First-principles data

C$_2$N$_2$O in Cmce was studied in rVV10, where its volume equals 16.9 Å³/atom.
Within r2SCAN+rVV10, TiMoSe$_4$ in Cmm2 is found to have a volume of 21.5 Å³/atom.
TaNb$_2$WTe$_8$ in P$\bar{6}$m2 was studied in rev-vdW-DF2, where its volume equals 26.4 Å³/atom.
Na2UF8 (sodium uranium fluoride) in No. 139 (+1.2% biaxial strain parallel to (001)) was studied in r2SCAN, where its volume equals 14.7 Å³/atom.